DFT (r2SCAN) run on amorphous oxide of In and Ga in the atomic ratio 1:2, H atom (of a hydroxyl; nearest O at 0.970 and 2.53 Å; its O has Ga at 1.97 Å (which has 5 O), Ga at 1.99 Å (6 O)) at interstitial H (charge +1; as a hydroxyl; nearest metals Ga at 2.5 Å, Ga at 2.5 Å, Ga at 2.7 Å, Ga at 3.3 Å and Ga at 3.5 Å) (remark: such values missed their lab check, which had only other elements; a learned potential made the glass) finished: nuclear quadrupole coupling constant C_Q of ²H = 0.288 MHz, quadrupole asymmetry parameter η = 0.01
harmonic transition-state theory on rev-vdW-DF2 run on the reaction Ta(N(CH3)2)2(NH)* → Ta(N(CH3)2)2N* + H* on N-terminated ε-TaN(10-11) (remark: this method missed its lab check on barriers) finished: decadic logarithm of the forward rate coefficient in s⁻¹ at 200 °C = 4.6, decadic logarithm of the forward rate coefficient in s⁻¹ at 300 °C = 6.0, decadic logarithm of the forward rate coefficient in s⁻¹ at 400 °C = 7.1, log₁₀(k_−1/s⁻¹), reverse step, per site with θ = 1 for each reacting adsorbate, T = 300 °C = -1.6
r²SCAN-D4//ωB97X-D3(BJ) run on gaseous PbCl2, name: lead dichloride (remark: not checked against measurements) finished: vertical IP = 10.20 eV, IP_ad = 9.82 eV, electron affinity (vertical) = 1.55 eV, adiabatic electron affinity EA_ad = 1.80 eV, anion VDE = 1.94 eV
r²SCAN-D4//PBE0-D3(BJ) run on gaseous NbI5, 10 Pa in 100 Pa of N2 (remark: not checked against measurements) finished: log10 of the equilibrium monomer fraction at 100 °C, per formula unit = 0.0, log10 of the equilibrium monomer fraction at 200 °C, per formula unit = 0.0, log10 of the equilibrium monomer fraction at 300 °C, per formula unit = 0.0, log10 of the equilibrium monomer fraction at 400 °C, per formula unit = 0.0
r²SCAN+rVV10 run on amorphous SiO2 with 4.1 OH per nm², carrying the product of O-H* + MoCp2H2 → O-MoH(C5H5)2* + H2, H2 adsorbed, 1.45 nm² cell (remark: one patch of a glass that a learned potential made; the precursor's own reaction is doubtful; the slab has a lower form) finished: adsorption-induced change in cell dipole moment, positive with the positive end outward = -0.05 e Å, ΔE_ZPE of adsorption = 0.06 eV, harmonic-limit adsorption entropy at 250 °C, 1 bar = -79 J/(mol K)
optB88-vdW//rev-vdW-DF2 run on cyclo-CH2CH2CH2CHCH_ads at the Ni/Si-terminated NiSi(111) surface (remark: the same calculation in rev-vdW-DF2 missed its lab check) finished: chemisorption or physisorption energy (negative if bound) = -1.75 eV, ΔE_form (ref. CH4(g) and H2(g)) = 3.05 eV
one-shot HSE06 on r²SCAN+rVV10 orbitals and geometries run on a free-standing (001) film of 10 cation layers cut from α-PbO2-type (Pbcn) TiO2, indexed on a 4.5 × 5.5 × 4.9 Å cell, bare (remark: this method missed its lab check; the k-mesh can miss a band edge) finished: average bulk-referenced IP of the two surfaces = 8.12 eV
DFT (r2SCAN) run on amorphous oxide of In and Zn in the atomic ratio 5:1, O atom (bonded to 3 In and 1 Zn; 2.80 Å from the defect) at an O vacancy holding one H (charge +1; as H on metal; the missing O was bonded to 1 In and 2 Zn; nearest metals In at 1.8 Å, Zn at 2.1 Å, Zn at 2.7 Å, In at 3.6 Å and In at 3.6 Å) (remark: not checked against measurements; a learned potential made the glass; without the cell's charged background, about 0.2 eV higher per unit of positive charge; with the core hole its sign may differ) finished: O 1s BE shift (initial state only) vs. mean O BE of the defect-free film = 0.47 eV, initial-state chemical shift of the O 1s XPS binding energy from the same atom's defect-free value = 0.46 eV